Calculated properties

According to r2SCAN, Hg<sub>2</sub>NTi<sub>2</sub> in R-3m, rhombohedral has a volume of 16.2 Å3/atom.
At the r2SCAN level, a (11-20)-oriented Ru<sub>4</sub>Sc<sub>3</sub>W surface in R-3m, rhombohedral shows a work function Φ of 4.15 eV.
At the r2SCAN level, Cu<sub>4</sub>S<sub>3</sub> in P2<sub>1</sub>2<sub>1</sub>2, orthorhombic shows a volume of 16.1 Å3/atom.
At the HSE06 level, Cu<sub>2</sub>Nb<sub>4</sub>O<sub>11</sub> in P1, triclinic shows a theoretical energy gap of 1.82 eV.
At the r2SCAN+rVV10 level, β-SeO2 in Pmc21 shows a formation energy per atom of -0.75 eV per atom. In experiments on SeO2 (tetragonal, P42/mbc), the formation enthalpy is -225.4 kJ/mol (298.15 K).
According to the study of a defect (r2SCAN, against HSE06's band edges, with one trapped carrier's self-interaction removed), sodium at the calcium position (NaCa) in Ca<sub>5</sub>Ge<sub>3</sub>O<sub>11</sub> in C2/m, monoclinic has a dopant formation energy at mid-gap of 0.33 eV.
At the r2SCANh level, Cs3 Cu6 Re1 Se8 Te4 Ti2 in P1 shows a theoretical energy gap of 0.54 eV.
According to r2SCAN, AlMn<sub>10</sub>N<sub>20</sub>Si<sub>9</sub> in I-4, tetragonal has a volume of 10.6 Å3/atom.
According to r2SCAN, Ba<sub>7</sub>Hf<sub>8</sub>N<sub>16</sub>Rb in Amm2, orthorhombic has a total magnetic moment per atom of 0.00 μB/atom.
According to r2SCAN, GeLa<sub>4</sub>S<sub>2</sub> in Cmcm, orthorhombic has a rigidity modulus of 30 GPa and a Young's modulus (Y) of 77 GPa.
At the r2SCAN, from the Fermi surface level, Al<sub>2</sub>FeOs<sub>2</sub>Ti in P-3m1, trigonal shows a ⟨ħω_p⟩ of 1.80 eV.
According to r2SCAN, GaSb<sub>3</sub>Zr<sub>2</sub> in P-4m2, tetragonal has a ρ of 7.57 g/cm³, a formation energy with respect to competing phases of -23 meV/atom, a cohesive energy of the solid of 4.30 eV per atom and a total DOS at the Fermi energy of 0.32 per eV per atom.
At the derived from HSE06, and from the study of doping limits (r2SCAN+rVV10, against HSE06's band edges) level, Al<sub>2</sub>Cu<sub>2</sub>S<sub>4</sub>Se<sub>6</sub>Si<sub>5</sub> in C2, monoclinic shows an energy difference between the n-type and p-type doping limits of 0.86 eV.
According to r2SCAN+rVV10, a (021)-oriented CoFeSbSiTa<sub>2</sub> surface in Pmn2<sub>1</sub>, orthorhombic (spin-restricted) (remark: may be polar) has a surface energy of 2.65 J m⁻².
According to HSE06+D3, Mg3CdTe4 in P-43m has a volume of 32.4 Å3/atom.
At the r2SCAN+rVV10 level, the (010) surface of SrY2Al2Ge2Te3 in Cm (remark: perhaps lowered by a distortion) shows a surface energy of 0.73 J m⁻².
At the r2SCAN level, the (101) surface of NbNi2Cu in I4/mmm (no spin) shows a work function Φ of 4.82 eV.
According to r2SCAN, CsGe<sub>2</sub>Pt<sub>2</sub> in Fmmm, orthorhombic has a rigidity modulus of 17 GPa and a Young's modulus (Y) of 44 GPa.
According to HSE06, KNb3O8 in Cmcm has a theoretical energy gap of 4.20 eV. Experimentally, KNb3O8 (Cmcm) has an optical gap of 3.06 eV (solid-state synthesis, photocatalyst powder).
At the r2SCANh level, As<sub>8</sub>Ga<sub>32</sub>NP<sub>23</sub> in I222, orthorhombic shows a theoretical energy gap of 1.64 eV.
According to HSE06, LiCuBeSnS4 in I-4 has a volume of 19.0 Å3/atom.
According to r2SCAN, CoGeNTh in P4/nmm, tetragonal has a ρ of 9.01 g/cm³, a formation energy with respect to competing phases of -20 meV/atom, a cohesive energy of the solid of 5.86 eV per atom and a total DOS at the Fermi energy of 0.29 per eV per atom.
According to r2SCAN, the (100) surface of NdPtSb in F-43m (remark: may be polar) has a surface energy of 1.11 J m⁻².
According to r2SCAN, BiNaNi<sub>2</sub>Te<sub>2</sub> in P6<sub>3</sub>/mmc, hexagonal has a rigidity modulus of 27 GPa and a Young's modulus (Y) of 68 GPa.